Relaxed structures from a DFT study of cyclo[CH2CH2CH2CH2CH2] adsorbed on Si/Ti-terminated C54-TiSi2(131) (axes a < b < c)

They can include metastable forms and reference structures, such as a clean host or a free molecule. Learned potentials proposed many of the starting structures, and made any amorphous part.

A slab (C5H10Si48Ti24), relaxed in rev-vdW-DF2 with the first 36 atoms held:
87
Lattice="11.2998 0 0 -0.3276 9.7828 0 0 0 27.5" pbc="T T F"
Ti 2.534 0.134 6.02
Si -0.004 1.211 6
Si 8.731 2.317 6.04
Ti 6.192 3.394 6.02
Si 3.653 4.472 6
Si 1.088 5.578 6.04
Ti 9.849 6.655 6.02
Si 7.311 7.733 6
Si 4.746 8.839 6.04
Si 6.667 0.95 6.575
Si 4.103 2.057 6.615
Ti 1.564 3.134 6.595
Si 10.325 4.211 6.575
Si 7.76 5.317 6.615
Ti 5.221 6.395 6.595
Si 2.682 7.472 6.575
Si 0.117 8.578 6.615
Ti 8.879 9.656 6.595
Si 4.083 0.167 8.302
Si 1.518 1.274 8.342
Ti 10.279 2.351 8.322
Si 7.74 3.428 8.302
Si 5.175 4.535 8.342
Ti 2.636 5.612 8.322
Si 0.098 6.689 8.302
Si 8.832 7.796 8.342
Ti 6.294 8.873 8.322
Si 8.189 1.013 8.918
Ti 5.651 2.09 8.898
Si 3.112 3.168 8.878
Si 0.547 4.274 8.918
Ti 9.308 5.351 8.898
Si 6.769 6.428 8.878
Si 4.204 7.535 8.918
Ti 1.666 8.612 8.898
Si 10.427 9.69 8.878
Si 0.514 2.389 10.622
Si 4.171 5.651 10.627
Si 7.83 8.914 10.629
Si 5.604 0.26 10.681
Ti 3.043 1.329 10.685
Si 9.259 3.521 10.682
Ti 6.701 4.592 10.686
Si 1.618 6.779 10.68
Ti 10.361 7.853 10.679
Ti 9.731 1.044 11.216
Si 7.23 2.15 11.181
Ti 2.092 4.298 11.197
Si 10.886 5.41 11.191
Ti 5.742 7.563 11.196
Si 3.245 8.668 11.177
Si 0.948 0.002 11.285
Si 4.609 3.261 11.279
Si 8.272 6.523 11.288
Ti 7.132 0.291 12.894
Si 4.683 1.284 12.908
Ti 10.792 3.536 12.889
Si 8.342 4.547 12.91
Ti 3.146 6.805 12.89
Si 0.702 7.798 12.892
Si 1.97 2.472 12.967
Si 5.634 5.736 12.976
Si 9.288 8.988 12.969
Ti 2.556 0 13.44
Ti 6.212 3.266 13.442
Si -0.03 1.045 13.504
Si 8.744 2.116 13.53
Si 3.618 4.312 13.486
Si 1.124 5.345 13.5
Ti 9.873 6.528 13.5
Si 7.246 7.587 13.461
Si 4.766 8.629 13.519
H 10.593 7.246 15.322
H 9.129 6.094 15.449
C 9.853 6.744 16.007
H 8.031 7.876 16.538
H 9.515 8.831 16.544
H 0.307 5.565 16.654
C 9.099 7.843 16.8
C 10.634 5.9 17.04
H 10.053 4.996 17.287
H 0.221 7.566 18.116
C 10.723 6.817 18.266
C 9.356 7.509 18.28
H 8.591 6.804 18.648
H 9.321 8.399 18.924
H 10.95 6.271 19.192

A slab (C5H10Si48Ti24), relaxed in rev-vdW-DF2 with the first 36 atoms held:
87
Lattice="11.2998 0 0 -0.3276 9.7828 0 0 0 27.5" pbc="T T F"
Ti 2.534 0.134 6.02
Si -0.004 1.211 6
Si 8.731 2.317 6.04
Ti 6.192 3.394 6.02
Si 3.653 4.472 6
Si 1.088 5.578 6.04
Ti 9.849 6.655 6.02
Si 7.311 7.733 6
Si 4.746 8.839 6.04
Si 6.667 0.95 6.575
Si 4.103 2.057 6.615
Ti 1.564 3.134 6.595
Si 10.325 4.211 6.575
Si 7.76 5.317 6.615
Ti 5.221 6.395 6.595
Si 2.682 7.472 6.575
Si 0.117 8.578 6.615
Ti 8.879 9.656 6.595
Si 4.083 0.167 8.302
Si 1.518 1.274 8.342
Ti 10.279 2.351 8.322
Si 7.74 3.428 8.302
Si 5.175 4.535 8.342
Ti 2.636 5.612 8.322
Si 0.098 6.689 8.302
Si 8.832 7.796 8.342
Ti 6.294 8.873 8.322
Si 8.189 1.013 8.918
Ti 5.651 2.09 8.898
Si 3.112 3.168 8.878
Si 0.547 4.274 8.918
Ti 9.308 5.351 8.898
Si 6.769 6.428 8.878
Si 4.204 7.535 8.918
Ti 1.666 8.612 8.898
Si 10.427 9.69 8.878
Si 0.514 2.39 10.622
Si 4.172 5.652 10.627
Si 7.831 8.914 10.628
Si 5.605 0.261 10.681
Ti 3.044 1.329 10.685
Si 9.259 3.522 10.683
Ti 6.702 4.593 10.687
Si 1.619 6.778 10.679
Ti 10.363 7.853 10.678
Ti 9.731 1.046 11.214
Si 7.23 2.15 11.181
Ti 2.093 4.298 11.196
Si 10.887 5.41 11.191
Ti 5.744 7.564 11.198
Si 3.246 8.668 11.177
Si 0.948 0.003 11.284
Si 4.609 3.261 11.279
Si 8.272 6.524 11.292
Ti 7.132 0.29 12.893
Si 4.683 1.285 12.908
Ti 10.792 3.535 12.888
Si 8.344 4.549 12.915
Ti 3.147 6.805 12.89
Si 0.706 7.798 12.885
Si 1.969 2.472 12.967
Si 5.634 5.736 12.976
Si 9.284 8.989 12.961
Ti 2.556 0 13.439
Ti 6.212 3.267 13.442
Si -0.031 1.043 13.505
Si 8.745 2.115 13.529
Si 3.618 4.312 13.486
Si 1.125 5.343 13.499
Ti 9.877 6.53 13.498
Si 7.25 7.586 13.473
Si 4.765 8.629 13.519
H 10.575 7.372 15.249
H 9.234 6.096 15.506
C 9.948 6.806 15.996
H 9.008 8.784 16.29
H 0.643 6.319 16.731
C 9.171 7.843 16.837
H 10.819 4.966 16.862
C 10.899 6.057 16.966
H 8.177 7.44 17.091
H 10.88 8.661 17.9
C 10.021 7.998 18.104
C 10.516 6.571 18.365
H 9.692 5.966 18.779
H 9.459 8.43 18.945
H 0.054 6.519 19.075

A slab (C5H10Si48Ti24), relaxed in rev-vdW-DF2 with the first 36 atoms held:
87
Lattice="11.2998 0 0 -0.3276 9.7828 0 0 0 27.5" pbc="T T F"
Ti 2.534 0.134 6.02
Si -0.004 1.211 6
Si 8.731 2.317 6.04
Ti 6.192 3.394 6.02
Si 3.653 4.472 6
Si 1.088 5.578 6.04
Ti 9.849 6.655 6.02
Si 7.311 7.733 6
Si 4.746 8.839 6.04
Si 6.667 0.95 6.575
Si 4.103 2.057 6.615
Ti 1.564 3.134 6.595
Si 10.325 4.211 6.575
Si 7.76 5.317 6.615
Ti 5.221 6.395 6.595
Si 2.682 7.472 6.575
Si 0.117 8.578 6.615
Ti 8.879 9.656 6.595
Si 4.083 0.167 8.302
Si 1.518 1.274 8.342
Ti 10.279 2.351 8.322
Si 7.74 3.428 8.302
Si 5.175 4.535 8.342
Ti 2.636 5.612 8.322
Si 0.098 6.689 8.302
Si 8.832 7.796 8.342
Ti 6.294 8.873 8.322
Si 8.189 1.013 8.918
Ti 5.651 2.09 8.898
Si 3.112 3.168 8.878
Si 0.547 4.274 8.918
Ti 9.308 5.351 8.898
Si 6.769 6.428 8.878
Si 4.204 7.535 8.918
Ti 1.666 8.612 8.898
Si 10.427 9.69 8.878
Si 0.514 2.39 10.622
Si 4.172 5.652 10.627
Si 7.831 8.914 10.628
Si 5.605 0.261 10.681
Ti 3.044 1.329 10.685
Si 9.259 3.523 10.683
Ti 6.702 4.593 10.687
Si 1.619 6.778 10.679
Ti 10.363 7.853 10.678
Ti 9.731 1.046 11.213
Si 7.231 2.15 11.181
Ti 2.093 4.298 11.197
Si 10.887 5.41 11.191
Ti 5.744 7.564 11.198
Si 3.246 8.668 11.177
Si 0.948 0.003 11.284
Si 4.609 3.262 11.279
Si 8.273 6.524 11.292
Ti 7.132 0.291 12.893
Si 4.683 1.285 12.908
Ti 10.792 3.536 12.888
Si 8.344 4.55 12.916
Ti 3.147 6.806 12.889
Si 0.706 7.798 12.885
Si 1.969 2.472 12.967
Si 5.634 5.737 12.977
Si 9.285 8.99 12.961
Ti 2.557 0 13.439
Ti 6.213 3.267 13.442
Si -0.032 1.043 13.505
Si 8.746 2.115 13.529
Si 3.618 4.312 13.487
Si 1.125 5.343 13.5
Ti 9.877 6.531 13.499
Si 7.249 7.587 13.473
Si 4.766 8.629 13.519
H 10.589 7.364 15.251
H 9.22 6.119 15.507
C 9.946 6.816 15.997
H 9.058 8.818 16.284
H 0.624 6.302 16.759
C 9.184 7.872 16.83
H 10.784 4.96 16.865
C 10.874 6.05 16.977
H 8.175 7.496 17.066
H 10.893 8.645 17.928
C 10.017 8 18.112
C 10.477 6.561 18.372
H 9.633 5.971 18.767
H 9.45 8.438 18.946
H 0 6.487 19.097

A slab (C5H10Si48Ti24), relaxed in rev-vdW-DF2 with the first 36 atoms held:
87
Lattice="11.2998 0 0 -0.3276 9.7828 0 0 0 27.5" pbc="T T F"
Ti 2.534 0.134 6.02
Si -0.004 1.211 6
Si 8.731 2.317 6.04
Ti 6.192 3.394 6.02
Si 3.653 4.472 6
Si 1.088 5.578 6.04
Ti 9.849 6.655 6.02
Si 7.311 7.733 6
Si 4.746 8.839 6.04
Si 6.667 0.95 6.575
Si 4.103 2.057 6.615
Ti 1.564 3.134 6.595
Si 10.325 4.211 6.575
Si 7.76 5.317 6.615
Ti 5.221 6.395 6.595
Si 2.682 7.472 6.575
Si 0.117 8.578 6.615
Ti 8.879 9.656 6.595
Si 4.083 0.167 8.302
Si 1.518 1.274 8.342
Ti 10.279 2.351 8.322
Si 7.74 3.428 8.302
Si 5.175 4.535 8.342
Ti 2.636 5.612 8.322
Si 0.098 6.689 8.302
Si 8.832 7.796 8.342
Ti 6.294 8.873 8.322
Si 8.189 1.013 8.918
Ti 5.651 2.09 8.898
Si 3.112 3.168 8.878
Si 0.547 4.274 8.918
Ti 9.308 5.351 8.898
Si 6.769 6.428 8.878
Si 4.204 7.535 8.918
Ti 1.666 8.612 8.898
Si 10.427 9.69 8.878
Si 0.516 2.393 10.628
Si 4.172 5.651 10.622
Si 7.83 8.913 10.627
Si 5.604 0.257 10.679
Ti 3.047 1.331 10.678
Si 9.262 3.522 10.681
Ti 6.701 4.59 10.685
Si 1.617 6.783 10.683
Ti 10.359 7.854 10.687
Ti 9.729 1.042 11.197
Si 7.231 2.147 11.177
Ti 2.089 4.307 11.214
Si 10.888 5.411 11.181
Ti 5.75 7.559 11.197
Si 3.244 8.671 11.191
Si 0.957 0.002 11.29
Si 4.605 3.264 11.284
Si 8.267 6.522 11.279
Ti 7.132 0.284 12.89
Si 4.69 1.277 12.887
Ti 10.79 3.552 12.894
Si 8.341 4.546 12.908
Ti 3.15 6.797 12.888
Si 0.701 7.81 12.914
Si 1.971 2.468 12.963
Si 5.627 5.733 12.967
Si 9.292 8.998 12.976
Ti 6.214 3.261 13.44
Ti 9.87 6.528 13.442
Ti 2.561 0.009 13.498
Si 11.233 1.066 13.469
Si 8.751 2.107 13.519
Si 3.626 4.305 13.504
Si 1.103 5.377 13.529
Si 7.276 7.573 13.486
Si 4.782 8.605 13.501
H 3.267 0.806 15.275
H 1.539 9.368 15.473
C 2.591 0.264 15.994
H 1.779 2.294 16.319
C 1.812 1.315 16.82
H 3.086 8.16 16.805
H 0.768 0.983 16.946
H 4.191 9.535 16.872
C 3.136 9.242 16.991
H 3.431 1.975 18.115
C 2.532 1.337 18.176
C 2.619 9.659 18.377
H 1.735 9.057 18.649
H 1.9 1.731 18.985
H 3.371 9.519 19.167

A slab (C5H10Si48Ti24), relaxed in rev-vdW-DF2 with the first 36 atoms held:
87
Lattice="11.2998 0 0 -0.3276 9.7828 0 0 0 27.5" pbc="T T F"
Ti 2.534 0.134 6.02
Si -0.004 1.211 6
Si 8.731 2.317 6.04
Ti 6.192 3.394 6.02
Si 3.653 4.472 6
Si 1.088 5.578 6.04
Ti 9.849 6.655 6.02
Si 7.311 7.733 6
Si 4.746 8.839 6.04
Si 6.667 0.95 6.575
Si 4.103 2.057 6.615
Ti 1.564 3.134 6.595
Si 10.325 4.211 6.575
Si 7.76 5.317 6.615
Ti 5.221 6.395 6.595
Si 2.682 7.472 6.575
Si 0.117 8.578 6.615
Ti 8.879 9.656 6.595
Si 4.083 0.167 8.302
Si 1.518 1.274 8.342
Ti 10.279 2.351 8.322
Si 7.74 3.428 8.302
Si 5.175 4.535 8.342
Ti 2.636 5.612 8.322
Si 0.098 6.689 8.302
Si 8.832 7.796 8.342
Ti 6.294 8.873 8.322
Si 8.189 1.013 8.918
Ti 5.651 2.09 8.898
Si 3.112 3.168 8.878
Si 0.547 4.274 8.918
Ti 9.308 5.351 8.898
Si 6.769 6.428 8.878
Si 4.204 7.535 8.918
Ti 1.666 8.612 8.898
Si 10.427 9.69 8.878
Si 0.515 2.388 10.619
Si 4.171 5.649 10.63
Si 7.829 8.914 10.624
Si 5.602 0.258 10.682
Ti 3.043 1.327 10.684
Si 9.26 3.519 10.676
Ti 6.701 4.592 10.679
Si 1.615 6.776 10.676
Ti 10.363 7.85 10.671
Ti 9.73 1.047 11.216
Si 7.229 2.149 11.181
Ti 2.087 4.298 11.206
Si 10.879 5.415 11.21
Ti 5.744 7.561 11.205
Si 3.245 8.665 11.175
Si 0.944 0.001 11.282
Si 4.609 3.26 11.277
Si 8.272 6.526 11.303
Ti 7.131 0.289 12.893
Si 4.679 1.284 12.913
Ti 10.796 3.522 12.882
Si 8.338 4.539 12.869
Ti 3.144 6.801 12.889
Si 0.705 7.782 12.866
Si 9.275 8.982 12.948
Si 1.969 2.466 12.97
Si 5.646 5.732 12.991
Ti 6.212 3.262 13.44
Ti 2.224 9.775 13.434
Si -0.03 1.027 13.505
Si 8.743 2.117 13.54
Si 3.622 4.307 13.48
Si 1.119 5.337 13.525
Si 7.252 7.588 13.488
Si 4.759 8.63 13.517
Ti 9.865 6.525 13.562
H 8.958 5.572 15.128
H 10.577 7.673 15.079
C 9.389 5.951 16.104
C 10.276 7.221 16.073
H 8.837 8.849 16.173
H 7.334 6.61 16.382
H 9.965 5.092 16.475
H -0.047 7.001 16.531
C 9.502 8.296 16.859
C 8.185 6.297 17.011
H 10.173 9.028 17.329
H 7.859 5.434 17.608
C 8.665 7.485 17.854
H 7.836 8.062 18.286
H 9.299 7.133 18.686
